DFT results

trigonal Rb3LaAs2O6 (space group No. 164) was studied in r2SCAN+SOC, where its valence spin splitting equals 0.00 meV, its valence spin splitting coefficient α equals 0.00 eV Å, its conduction spin splitting equals 0.00 meV and its conduction spin splitting coefficient α equals 0.00 eV Å.
Within r2SCAN+SOC, monoclinic KVO2F2 (space group No. 11) is found to have a valence spin splitting of 0.00 meV, a valence spin splitting coefficient α of 0.00 eV Å, a conduction spin splitting of 0.00 meV and a conduction spin splitting coefficient α of 0.00 eV Å.
Within r2SCAN+SOC, rhombohedral MoTeS (space group No. 160) is found to have a valence spin splitting of 0.00 meV and a conduction spin splitting of 23 meV.
orthorhombic NiSiSe (space group No. 29) was studied in r2SCAN+SOC, where its valence spin splitting equals 33 meV and its conduction spin splitting equals 4 meV.
orthorhombic Na2PtSe2 (space group No. 36) was studied in r2SCAN+SOC, where its valence spin splitting equals 8 meV, its valence spin splitting coefficient α equals 0.12 eV Å and its conduction spin splitting equals 13 meV.
monoclinic BiMgF5 (space group No. 15) was studied in r2SCAN+SOC, where its valence spin splitting equals 0.00 meV, its valence spin splitting coefficient α equals 0.00 eV Å, its conduction spin splitting equals 0.00 meV and its conduction spin splitting coefficient α equals 0.00 eV Å.
Y2O2(SeO4) (space group I41/acd) was studied in r2SCAN+SOC, where its valence spin splitting equals 0.00 meV, its valence spin splitting coefficient α equals 0.00 eV Å, its conduction spin splitting equals 0.00 meV and its conduction spin splitting coefficient α equals 0.00 eV Å.
Within r2SCAN+SOC, monoclinic C5H9N5S (space group No. 14) is found to have a valence spin splitting of 0.00 meV, a valence spin splitting coefficient α of 0.00 eV Å, a conduction spin splitting of 0.00 meV and a conduction spin splitting coefficient α of 0.00 eV Å.
orthorhombic Cd2At3Br (space group No. 25) was studied in r2SCAN+SOC, where its valence spin splitting equals 0.00 meV, its valence spin splitting coefficient α equals 0.13 eV Å, its conduction spin splitting equals 19 meV and its conduction spin splitting coefficient α equals 0.64 eV Å.
Within r2SCAN+SOC, orthorhombic K2P2S6 (space group No. 71) is found to have a valence spin splitting of 0.00 meV, a valence spin splitting coefficient α of 0.00 eV Å, a conduction spin splitting of 0.00 meV and a conduction spin splitting coefficient α of 0.00 eV Å.
rhombohedral Li4Y3SbS8 (space group No. 166) was studied in r2SCAN+SOC, where its valence spin splitting equals 0.00 meV, its valence spin splitting coefficient α equals 0.00 eV Å, its conduction spin splitting equals 0.00 meV and its conduction spin splitting coefficient α equals 0.00 eV Å.
Within r2SCAN+SOC, monoclinic CaSn2GeTe4 (space group No. 10) is found to have a valence spin splitting of 0.00 meV, a valence spin splitting coefficient α of 0.00 eV Å, a conduction split off energy of 0.31 eV, a conduction spin splitting of 0.00 meV and a conduction spin splitting coefficient α of 0.00 eV Å.
Within r2SCAN+SOC, Na2S2O6 (space group P-31m) is found to have a valence spin splitting of 0.00 meV, a valence spin splitting coefficient α of 0.00 eV Å, a conduction spin splitting of 0.00 meV and a conduction spin splitting coefficient α of 0.00 eV Å.
Within r2SCAN+SOC, monoclinic LiWO3 (space group No. 12) is found to have a valence spin splitting of 0.00 meV, a valence spin splitting coefficient α of 0.00 eV Å, a conduction spin splitting of 0.00 meV and a conduction spin splitting coefficient α of 0.00 eV Å.
Bi3TaO7 (space group C2221) was studied in r2SCAN+SOC, where its valence spin splitting equals 0.00 meV and its conduction spin splitting equals 120 meV.
monoclinic BaAgBiTe3 (space group No. 11) was studied in r2SCAN+SOC, where its valence spin splitting equals 0.00 meV, its valence spin splitting coefficient α equals 0.00 eV Å, its conduction spin splitting equals 0.00 meV and its conduction spin splitting coefficient α equals 0.00 eV Å.
Sr3NbAs3O (space group Pnma) was studied in r2SCAN+SOC, where its valence spin splitting equals 0.00 meV, its valence spin splitting coefficient α equals 0.00 eV Å, its conduction spin splitting equals 0.00 meV and its conduction spin splitting coefficient α equals 0.00 eV Å.
Ga2AlAsTe3 (space group Cm) was studied in r2SCAN+SOC, where its valence spin splitting equals 0.00 meV, its valence spin splitting coefficient α equals 0.10 eV Å, its conduction spin splitting equals 10 meV and its conduction spin splitting coefficient α equals 0.59 eV Å.
monoclinic CsAsF4 (space group No. 4) was studied in r2SCAN+SOC, where its valence spin splitting equals 7 meV and its conduction spin splitting equals 10 meV.
Within r2SCAN+SOC, orthorhombic TlCu2NbS4 (space group No. 40) is found to have a valence spin splitting of 0.00 meV, a conduction spin splitting of 140 meV and a conduction spin splitting coefficient α of 0.94 eV Å.
Cs3(B12H12)At (space group R-3m) was studied in r2SCAN+SOC, where its valence spin splitting equals 0.00 meV, its valence spin splitting coefficient α equals 0.00 eV Å, its conduction spin splitting equals 0.00 meV and its conduction spin splitting coefficient α equals 0.00 eV Å.
hexagonal YTa3Se6 (space group No. 182) was studied in r2SCAN+SOC, where its valence spin splitting equals 130 meV, its valence spin splitting coefficient α equals 1.0 eV Å, its conduction spin splitting equals 11 meV and its conduction spin splitting coefficient α equals 0.30 eV Å.
Within r2SCAN+SOC, cubic BaF2 is found to have a valence spin splitting of 0.00 meV, a valence spin splitting coefficient α of 0.00 eV Å, a conduction spin splitting of 0.00 meV and a conduction spin splitting coefficient α of 0.00 eV Å.
Within r2SCAN+SOC, monoclinic K3SiH7 (space group No. 12) is found to have a valence spin splitting of 0.00 meV, a valence spin splitting coefficient α of 0.00 eV Å, a conduction spin splitting of 0.00 meV and a conduction spin splitting coefficient α of 0.00 eV Å.